r²SCAN predicts that the (31-2) surface of Ag4HgGe2S7 [Cc] (ending in Ag4HgGe2S7 over Ag and, on the other side, ending in S over Ag2HgS2) has an averaged surface energy E_surf of 0.40 J/m² and an azimuthally averaged mean surface stress (tensile > 0) of 0.2 N/m.
r²SCAN predicts that the (100) surface plane of V5MnO12 [No. 5] (outermost layer 3 O, subsurface O and, on the other side, outermost layer 2 O, subsurface MnV) has an averaged surface energy E_surf of 0.58 J/m² and an azimuthally averaged mean surface stress (tensile > 0) of 0.8 N/m.
r2SCAN+rVV10 predicts that the (100) surface plane of InSb3S6 [No. 11] (outermost layer S, subsurface Sb and, on the other side, outermost layer Sb, subsurface S) has an averaged surface energy E_surf of 0.21 J/m², an E_CBM − ESS (lowest unoccupied surface state) of 0.20 eV and an azimuthally averaged mean surface stress (tensile > 0) of -0.1 N/m.
r2SCAN+rVV10 predicts that the (11-1) surface plane of Sn2AgSb3 [No. 9] (outermost layer a half-occupied layer of AgSn, subsurface 2 Sb and, on the other side, outermost layer a half-occupied layer of AgSn, subsurface Sb and Sb) has an averaged surface energy E_surf of 0.59 J/m² and an azimuthally averaged mean surface stress (tensile > 0) of 1.4 N/m.
r²SCAN gives the (100) surface plane of Ga3RhY2 [No. 8] (outermost layer a half-occupied layer of Y, subsurface Y and RhGa and, on the other side, outermost layer a half-occupied layer of Y, subsurface Ga) an averaged surface energy E_surf of 1.47 J/m² and an azimuthally averaged mean surface stress (tensile > 0) of 1.3 N/m.
r2SCAN+rVV10 gives the (110) surface plane of SnMgAsP [No. 9] (outermost layer a half-occupied layer of As, subsurface Mg and, on the other side, outermost layer a half-occupied layer of As, subsurface Mg, As and Sn) an averaged surface energy E_surf of 0.89 J/m², an E_CBM − ESS (lowest unoccupied surface state) of 0.34 eV and an azimuthally averaged mean surface stress (tensile > 0) of 2.0 N/m.
r²SCAN gives the (110) surface plane of Ru5Ta3B2 [No. 127] (outermost layer B, subsurface TaRu2 and, on the other side, outermost layer 2 Ru, subsurface Ta2Ru2B2) an averaged surface energy E_surf of 3.19 J/m² and an azimuthally averaged mean surface stress (tensile > 0) of 1.7 N/m.
r²SCAN gives the (111) surface of Ru2CrSn [Fm-3m] (ending in 0.25 Cr (out of Cr) over 0.75 Ru (out of Ru) and Sn and, on the other side, ending in 0.25 Ru (out of Ru) over 0.75 Cr (out of Cr) and Ru) an averaged surface energy E_surf of 2.57 J/m² and an azimuthally averaged mean surface stress (tensile > 0) of 0.6 N/m.
r²SCAN gives the (10-14) surface plane of 57R-carborundum (outermost layer Si (out of Si4C4), subsurface C (out of SiC), Si (out of SiC), a half-occupied layer of Si4C4, 2 C (out of SiC2), 2 Si, C, Si, a half-occupied layer of C, SiC (out of Si2C) and Si and, on the other side, outermost layer Si (out of Si2C), subsurface a half-occupied layer of C, Si (out of SiC2), C, a half-occupied layer of Si4C4, Si, SiC, C (out of SiC), Si (out of SiC), C, Si3C4 (out of Si4C4) and Si) an averaged surface energy E_surf of 3.84 J/m² and an azimuthally averaged mean surface stress (tensile > 0) of -0.9 N/m. As measured, SiC (phase not stated) has a mean surface energy of 2.8 J/m² (ceramic).
r²SCAN gives the (111) surface plane of NiYC2 [No. 38] (outermost layer C, subsurface C and Y and, on the other side, outermost layer Ni, subsurface Y) an averaged surface energy E_surf of 1.50 J/m² and an azimuthally averaged mean surface stress (tensile > 0) of 0.5 N/m.
r²SCAN predicts that the (11-21) surface plane of Ru3Sc3GeP2 [No. 189] (outermost layer RuGe, subsurface Sc and, on the other side, outermost layer 2 P, subsurface 2 Sc) has an averaged surface energy E_surf of 1.85 J/m² and an azimuthally averaged mean surface stress (tensile > 0) of 1.5 N/m.
r²SCAN gives the (102) surface plane of Nb3O5 [No. 9] (outermost layer Nb3O5, subsurface Nb3O5) an averaged surface energy E_surf of 1.43 J/m² and an azimuthally averaged mean surface stress (tensile > 0) of -2.0 N/m.